compound; symmetry; system; theory; remark; density of states within about 0.4 eV of the Fermi level [states/eV per atom]
Ba1 Hf1 Nb1 O6 Sr1; #216; fluorine incorporated on the oxygen sublattice, 1 in every 24 substituted; HISS; -; 0.228
C1 N6 Nb5 V2; #156; phosphorus incorporated on the nitrogen sublattice (site 2 of 6), 16.7% P-doped; mBEEF; -; 0.321
LiPoSeS; F222; -; GGA-PBEsol; -; 0.227
Al9 Ca1 Y2; #166; strontium incorporated on the yttrium sublattice, 1 in every 8 substituted; r²SCAN+SOC; -; 0.423
Cu2Te (copper(I) telluride); #63; -; rVV10; -; 0.446
Hf2CrSi2; P4/mbm; Ti substituting for Cr, 1 in 6; r²SCAN+rVV10; -; 0.455
L12-ordered Au3Cu; -; lead incorporated on the gold sublattice, 1 in every 24 substituted; OFR2; -; 0.315
Ca3Ag2Zn; P4/mmm; -; r²SCAN; -; 0.660
Sr2YRh4Sb3; P-4m2; neutral Sr-on-Rh antisite (site 3 of 3), 30-atom cell; r²SCAN+SOC; doubtful: the average over energy may be far from the value at the Fermi level itself, and can even change the other way; 0.551
PtNi2Sn4; R-3m; neutral Pt-on-Sn antisite (10-fold site), 28-atom cell; HSE; -; 0.321
Mo1 Sn1 W1; #139; niobium incorporated on the molybdenum sublattice, 1 in every 10 substituted; HSE; -; 0.246
Hf2VRh5; Pbam; Ti substituting for Hf, 1 in 8; r²SCAN+rVV10+SOC; -; 0.652